Simulation summary

Q: What does HISS give for Ga_Hf near the a-HfO₂/a-InGa₃Zn₂O₈ interface (7-coordinated site (all O) in amorphous HfO₂, 5.8 Å away from interface 2) (remark: one site in one model; shallow levels aren't counted; includes a wider rearrangement of the stack)?
A: The stable charge with the Fermi level at the VBM of amorphous InGa3Zn2O8 is 1 e and the stable charge with the Fermi level at the CBM of amorphous InGa3Zn2O8 is -1 e.